GeSiC2 [P-6m2] by rev-vdW-DF2 (remark: doubtful: two programs disagree under rev-vdW-DF2) => lattice thermal conductivity κ_L along c at 300 K 2.030 W/(m·K)
Y2O2Te [I4/mmm], under 10 GPa pressure by PBEsol (remark: doubtful) => lattice thermal conductivity κ_L along c at 300 K 8.377 W/(m·K)
Al7P4As2Sb [R3m] by r2SCAN (remark: doubtful) => lattice thermal conductivity κ_L along c at 300 K 16.06 W/(m·K)
Cd5SSe3Te [R3m] by PBEsol (remark: doubtful) => lattice thermal conductivity κ_L along c at 300 K 3.820 W/(m·K)